Compound; Symmetry; System; Theory; Remark; Result
GeHf2; I4/mcm; indium on the hafnium site, 1 in 16; DFT (PBEsol); -; DOS within ~0.4 eV of EF 0.503 states/eV per atom
Co4NbNi; F-43m; tantalum on the niobium site, 1 in 4; HISS; -; "DOS within ~0.4 eV of EF 0.252 states/eV per atom; spin polarization around the Fermi energy 17.71 %; net spin magnetic moment per cell 28.01 μB; maximum spin magnetic moment on a single atom 1.918 μB"
MnNb8; I4/mmm; neutral missing niobium atom (14-fold site), 27-atom cell; r2SCAN meta-GGA; doubtful; DOS within ~0.4 eV of EF 1.108 states/eV per atom
CoFeGa2HfIr2Ni; I2_12_12_1; -; BEEF-vdW; -; "DOS within ~0.4 eV of EF 0.540 states/eV per atom; spin polarization around the Fermi energy -39.09 %; maximum spin magnetic moment on a single atom 2.618 μB"